At the r2SCAN+D3(BJ) level, hexagonal niobium(IV) sulfide (NbS2) (P-6m2, #187) shows a formation energy of -1.27 eV/atom. In experiments on NbS2 (phase not stated), the formation enthalpy is -356 kJ/mol (298.15 K). According to r2SCAN, YNbIr2Sb2 (Pmn21) has a formation energy of -0.92 eV/atom. At the rVV10 level, monoclinic C7H3F2Sb (P21/m, #11) shows a formation energy of -0.18 eV/atom. At the HSE06 level, rhombohedral Ba2SrCu3As3 (R32, #155) (58% unlike-species pairs, R32 ordering) (remark: doubtful: it includes the strain energy of another functional's geometry) shows a formation energy of -0.91 eV/atom. At the PBEsol level, orthorhombic ordered NbSe0.5S0.5 (Fmm2, #42) shows a formation energy of -0.85 eV/atom. According to PBEsol, In4AlP4As (I-4m2) has a formation energy of -0.26 eV/atom. At the PBEsol level, tetragonal CrAl4 (I4/m, #87) (spin-polarized, FM) shows a formation energy of -0.06 eV/atom. As measured, CrAl4 (ε) has a formation enthalpy of -85.9 kJ/mol. According to HSE06, rhombohedral strontium silicofluoride (SrSiF6) (R-3, #148) (remark: doubtful: it relaxed to a cell whose proportions differ from the given one's by over 8%) has a formation energy of -3.67 eV/atom. According to TM, Zr3NbCN3 (Amm2) has a formation energy of -1.52 eV/atom. According to r2SCAN, monoclinic Sr2IrAl2 (C2/m, #12) has a formation energy of -0.47 eV/atom. At the PBEsol level, cubic CdAg3 (Pm-3m, #221) shows a formation energy of -0.06 eV/atom. At the PET-OMat-S (machine-learned potential) level, Nb3MoAl2C2 (P3m1) shows a formation energy of -0.45 eV/atom.